DFT results

Formula; System; Functional; Remark; Zr 3d5/2 binding energy (referenced to the vacuum level of the adsorbate-free surface, calibrated to one measured line) [eV]
β-Si₃N₄(0001) (6.0 OH/nm², 6.0 NH/nm²); "Zr atom (in C12H33N4Zr; bonded to 4 N, and to O of the surface) of reacted Zr(NEtMe)4 (turned into C12H33N4Zr (with H from the slab, on O)), surface concentration Γ = 0.67 nm⁻²"; r2SCAN ΔSCF on r2SCAN+rVV10 geometries; "its lab check passed, but had no case like this; the surface is metastable, as it has a lower form; its calibration, in a metal, may not carry over; other products may be lower; less sure for a transition metal in a compound"; 185.70
(101) surface of α-cristobalite SiO₂ with a single-silanol density of 4.9 nm⁻²; "Zr atom (in C9H17N2O3Zr; bonded to 2 N and 3 C, and to O of the surface) of the adsorbed product of the step O-Zr(C5H5)(NMe2)2* + O3 → O-Zr(NMe2)2(C5H5O3)* (earlier: ZrCp(NMe2)3 binds at O-H and loses NMe2 as HNMe2), surface concentration Γ = 0.61 nm⁻²"; r2SCAN ΔSCF on r2SCAN+rVV10 geometries; "its lab check passed, but had no case like this; its calibration, in a metal, may not carry over; the product may have lower forms; less sure for a transition metal in a compound"; 186.14
hydroxylated monoclinic ZrO₂(1̄11) surface (4.5 bridging OH/nm²); "surface Zr atom (bonded to 6 O, and to N of the adsorbate; 1.3 Å below the adsorbate-free surface's top heavy atom) beside intact adsorbed SiH(NMe2)3, surface concentration Γ = 0.75 nm⁻²"; PBEsol ΔSCF on r2SCAN+rVV10 geometries; "its lab check passed, but had no case like this; its calibration, in a metal, may not carry over; a bond of the surface opens; less sure for a transition metal in a compound"; 185.95
Si₀.₅Ge₀.₅(100) passivated with OH on the Si end and H on the Ge end of every dimer, switching sides from one dimer to the next in the row; "Zr atom (in C8H25N4Zr; bonded to 4 N, and to O of the surface) of reacted Zr(NMe2)4 (turned into C8H25N4Zr (with H from the slab, on O)), surface concentration Γ = 0.82 nm⁻²"; r2SCAN ΔSCF on r2SCAN+rVV10 geometries; "its lab check passed, but had no case like this; one random arrangement of the alloy; its calibration, in a metal, may not carry over; other products may be lower; less sure, as electrons probably drifted into a level that the hole pulls down; less sure for a transition metal in a compound"; 184.92